First-principles data

crystal  symmetry  system  theory  remark  result
a-HfO₂-coated WSe₂ monolayer  -  added F atom (bonded to 1 Hf at 1.94 Å; 0.5 Å into the amorphous HfO2 from the interface) at an O vacancy with added F (charge +1; 0.5 Å into the amorphous HfO2 from the interface) in a stack  HSE06 ΔSCF on HSE06+D3(BJ) geometries  atoms' shifts narrowly missed their lab check; one small model of the interface; includes a wider rearrangement of the stack; atoms move off their sites  F 1s BE with respect to the VBM of monolayer WSe₂ (calibrated to one measured peak) 683.30 eV
wurtzite GaN  -  Be–Mg complex (Beᵢ–Mg_Ga), charge +1, Cs symmetry, local vibrational mode: the 3rd highest of 8, mostly of atoms other than the defect's Be, in a phonon gap  HSE06 at r²SCAN's lattice  its lab check passed, but had no case like this  harmonic vibrational wavenumber 506 1/cm
the aqueous cleavage of the Si-O bond of Si(CH3)F2-OSiH3 (a cluster model of a low-k organosilicate) by F⁻  -  3 further explicit waters, etchant at 1 mol/L, associative path  r²SCAN-D4/SMD//B3LYP-D4  this method missed its lab check; rough, as its top isn't a saddle  largest free energy barrier at 25 °C measured from the reactants or any preceding minimum 65.7 kJ/mol; log10(k_Eyring/s⁻¹) per bond at 25 °C with 1 mol/L etchant 1.3
CuAu-I ordered In₀.₅Ga₀.₅As  P-4m2  vacancy–Sn complex (v_In–Sn_In), q = -2, mostly random alloy modeled by alternating In/Ga (001) layers  r²SCAN  -  mean Bader charge per atom for 2 In atoms lying 4.5 Å from the defect center 0.68 e; Bader atomic charge at a single As site (distance to defect centre: 4.5 Å) -0.69 e; mean Bader charge per atom for 4 Ga atoms lying 5.3 Å from the defect center 0.64 e; Bader atomic charge at a single In site (distance to defect centre: 6.0 Å) 0.68 e
amorphous HfO₂/amorphous InGa₃Zn₂O₈ heterostructure  -  O atom (bonded to 1 H at 1.00 Å, 1 Ga at 1.87 Å and 1 In at 2.13 Å; bonded to the added H; 2.5 Å into the amorphous InGa3Zn2O8 from the interface) at a Ga vacancy with added H (charge -2; 3.0 Å into the amorphous InGa3Zn2O8 from the interface) in a stack  r²SCAN ΔSCF on HSE06 geometries  atoms' shifts narrowly missed their lab check; one small model of the interface; includes a wider rearrangement of the stack; an unsure alignment  O 1s CLS vs. mean BE inside defect-free a-InGa₃Zn₂O₈ 0.79 eV
AlN(0001), with OH on three in four of the top Al atoms and H2O on the rest  -  surface O atom (bonded to 2 H and Al; donating an H bond to O; level with the adsorbate-free surface's top heavy atom) beside intact adsorbed SiH2Cl2, coverage 1.00 per nm²  r²SCAN+rVV10  the slab has an unscreened polarization field; the surface is metastable, as it has a lower form; at best metastable, as a reacted form is lower; a bond of the surface opens  shortest O–H bond length 0.98 Å; longest O–H bond 1.04 Å; d(O–Al) 1.83 Å; H···acceptor distance of the hydrogen bond donated to O 1.50 Å
Si(NH₂)(OCH₃)₃ + NH₃ → Si(NH₂)₂(OCH₃)₂ + CH₃OH (gas-phase protonolysis)  -  -  PBE0-D3(BJ)//ωB97X-D3(BJ)  -  298 K reaction enthalpy 41.0 kJ/mol
o-HfO₂  Pca2₁  N–N complex (N_O–N_O), charge +1, spin 1/2, on the O site with 3 Hf at a mean 2.10 Å and the O site with 3 Hf at a mean 2.10 Å, about C1 symmetry, nucleus: N with 1 N at 1.37 Å and 2 Hf at 2.05 to 2.16 Å, part of the defect and with the most spin  r²SCAN on HSE06 geometries  the electron may be partly the host's own  ¹⁴N nuclear quadrupole coupling constant -4.59 MHz; N↑ − N↓ in the atom's Voronoi cell 0.561 electrons
clean Si(001)-2×1, strained by +3.0% in its plane  -  reaction Bi (adatom) + Si (top layer) → Bi (top layer) + Si (adatom) (incorporation of an adatom), 2.51 nm² cell  rev-vdW-DF2//r²SCAN+rVV10  not checked against measurements; a bare dimer is flat rather than buckled in some state; on this stretched face a flat dimer may be lower  energy of incorporation, negative when favorable -0.12 eV
hydroxylated α-cristobalite SiO₂(101) (single silanols, 4.9 OH/nm²)  -  band of the O-H stretch of OH bonded to Si (one mode per cell) at the reacting site before the step Sn-O-H* + HfCl4 → Sn-O-HfCl3* + HCl (earlier: SnCl4 binds at O-H and loses Cl as HCl, then H2O replaces the grafted group's Cl with OH, releasing HCl (three times)), 1.6 nm² surface cell  rev-vdW-DF2  -  mean bond distance of the stretching bonds 0.974 Å
W self-diffusion along the Σ5 (001) twist grain boundary in bcc W  -  -  r²SCAN  this method missed its lab check  energy of formation of a W vacancy 1.76 eV; self-interstitial formation energy E_f^SIA of W 1.92 eV
bixbyite In2O3  Ia-3  Re on In's site, on the In site with 6 O neighbours at a mean 2.19 Å, net spin 0 μB at charge +4 and 1 μB at charge +3  DD-r²SCAN + one-dimensional multiphonon theory with HSE06 coupling  other routes probably dominate; depends on where the coupling is taken; such values missed their lab check badly, and real capture can be far faster  electron capture cross section by direct multiphonon emission at 300 K for the defect in charge state +4 3.3e-23 cm²